First-principles data

At the PBEsol ΔSCF on r²SCAN+rVV10 geometries level, a Zr atom (bonded to 4 Cl, and to 3 O of the surface) of intact adsorbed ZrCl4 on amorphous Al2O3 surface with OH at an areal density of 7.2 nm⁻² (coverage 0.90 per nm²) (remark: not checked against measurements; one small patch, and a learned potential made the glass; the surface is metastable, as it has a lower form; a bond of the surface opens; less sure for a transition metal in a compound) shows a Zr 3d5/2 core-level shift with respect to Zr bound to 4 Cl atoms in gaseous ZrCl4 of -1.96 eV.
According to HSE, S on the O site in indium gallium zinc oxide (ZnInGaO4) in #160 (on the 3a site with 1 Ga + 3 Zn neighbours at a mean 1.98 Å) (remark: an unsure finite-size correction; the host's gap may be too narrow) has an E(6+/0) - E_VBM of 1.11 eV and an E_CBM - E(6+/0) of 1.93 eV.
At the HSE level, a Ga vacancy defect in monoclinic gallium oxide (charge -1, spin 1, on the Ga site with 4 O at a mean 1.84 Å, about C2h symmetry, nucleus: Ga with 4 O at 1.82 to 1.86 Å, 4.28 Å from the atom with the most spin, mean of 2 alike) shows a ⁶⁹Ga quadrupolar coupling constant CQ of 15.8 MHz, an EFG asymmetry parameter η of 0.79 and a Voronoi spin population of the atom of 0.000 electrons.
According to r²SCAN on r²SCAN+rVV10 geometries, an isolated slab with 8 metal-atom layers built from bulk P42/nmc ZrO2 in the (100) orientation (indexed on a 3.6 × 3.6 × 5.2 Å cell, with 3 × (O added as a peroxide) on each face per 37 Å² cell) (remark: not checked against measurements; it may have no barrier to the lower form; only metastable) has a surface formation energy (mean of both faces, relative to the crystal and free O2 at 0 K) of 2.23 J/m2, an E_rel w.r.t. monoclinic P21/c bulk and O2(g) at 0 K of 730.2 meV per cation and an absolute difference in E_vac between the top and bottom surfaces of 0.00 eV.
According to PW6B95-D3(BJ)//ωB97X-D3(BJ), the gas-phase reaction Mo(cyclo[CH2CHCHCHCHCHCH])(CO)2 + SiH3NHSiH3 → MoH(cyclo[CH2CHCHCHCHCHCH])(N(SiH3)2)(CO)2 (second reactant: a molecular model of an imide bridge; surface modeled: silicon nitride) (remark: not checked against measurements) has a 298 K reaction enthalpy of -50.3 kJ/mol.
At the r²SCAN+rVV10 level, the etch step (*N)2SnF2 + HCl(g) → (*N)SnClF2 + *NH (HCl breaking the Sn-N back bond; once the site has reacted with 1 HF; Sn in place of the reacting Si atom; the site also has a dative bond to *NH2) on β-Si3N4(0001) surface with 6.0 NH2 groups and 6.0 NH groups per nm² (1.50 nm² cell) shows a length of the newly formed Sn–Cl bond in the product of 2.38 Å and a length of the newly formed N–H bond in the product of 1.03 Å.
According to BEEF-vdW on rescaled rev-vdW-DF2 geometries, As in place of one Ni atom in the top plane of the ferromagnetic Ni(111) surface (remark: the same calculation in rev-vdW-DF2 missed its lab check on pure metals) has an incorporation energy of As in place of Ni (As supplied by gaseous AsH3 minus 3/2 H2, removed atom added to the ferromagnetic Ni crystal) of -2.19 eV and a segregation energy relative to the equivalent site 4.0 Å below the surface (negative if this site is favored) of -1.08 eV.
At the ωB97M(2)//PBE0-D3(BJ) level, the gas-phase reaction Li(C5Me5) → Li + C5Me5 (remark: not checked against measurements) shows a bond strength as the dissociation enthalpy at T = 298 K of 307.1 kJ/mol.
At the ωB97M-V/SMD//B3LYP-D4 level, the aqueous cleavage of the Si-F bond of Si(SiH3)3-F (a cluster model of silicon after a halogen's etch) by OH⁻ (4 further explicit waters, etchant at 1 mol/L, associative path) (remark: this method missed its lab check) shows an electronic energy of the pre-reaction complex with respect to the separated reactants of -41.6 kJ/mol, an electronic energy of the first transition state (Si–O bond formation with hydrogen transfer) with respect to the isolated reactants of -41.3 kJ/mol, an electronic energy of the intermediate (IM, adduct) relative to the separated-reactant asymptote of -93.5 kJ/mol, a ΔE_elec of the Si–F bond-breaking transition state TS2 vs. separated reactants of -72.7 kJ/mol and a relative electronic energy of the product complex (separated reactants set to zero) of -97.3 kJ/mol.
At the r²SCAN+rVV10//rev-vdW-DF2 level, the reaction Ta(CH3O)* + H* → Ta* + CH3OH* on Si-terminated TaSi2(10-12) (remark: the same calculation in rev-vdW-DF2 missed its lab check; the saddle is only one stage's, and another may be higher; DFT didn't follow the whole path) shows a transition-state energy relative to the separately adsorbed reactants of 2.50 eV.
According to HSE06 on r²SCAN geometries, Ge in Fd-3m (in biaxial tension in (110), equal strains in the plane, free along its normal) (remark: on a coarse k-mesh that may miss the band edges) has an Eg at σ_max(r2SCAN) of 0.00 eV.
According to ωB97M-V/SMD//B3LYP-D4 with no outer waters and a literature proton hydration energy, [Te(OH)3(H2O)2]⁺ = [TeO(OH)2(H2O)] + H2O + H⁺ (aqueous) (remark: this method missed its lab check; the method's mean absolute error on like measurements is 4.1 log units) has a pK_a at 25 °C of -0.2 and a standard-state reaction Gibbs free energy (25 °C) of -1.1 kJ/mol.
At the r²SCAN level, the γ-line for a rigid shift of 1/2[1-10] on the (111) plane of Cu3Pd in #221 (between atomic planes 2.12 Å apart) (remark: not checked against measurements) shows an unstable stacking energy, atoms relaxed laterally as well as along the fault normal of 264 mJ/m² and a normalized displacement at the GSFE curve maximum, with sideways relaxation also allowed of 0.72.
According to r²SCAN-D4//ωB97X-D3(BJ), gaseous Rh(OMe) (name: methoxorhodium) (remark: not checked against measurements; a ground state's spin is unsure; not a one-electron transition, so may not be a spectrum's first strong band) has a first VDE of the corresponding monoanion of 1.21 eV.
According to rev-vdW-DF2, the reaction CHC* → C2* + H* on N/Ti-terminated TiN(100) has a C-H bond length in the transition state (breaking bond) of 1.33 Å, a magnitude of the TS imaginary frequency with the slab atoms held fixed of 1087 cm-1, a net Bader charge on the adsorbate in the activated complex of -0.77 e and a ZPE difference between transition state and initial state of -0.15 eV.
At the LDA on PBEsol geometries level, random vacancies on the Si sublattice of iridium monosilicide (IrSi) in #62 (12.0 per 100 lattice sites, or 24% of the Si sites) (remark: a cell changed shape, which a film might not allow) shows a N(EF) of 0.40 states/(eV atom).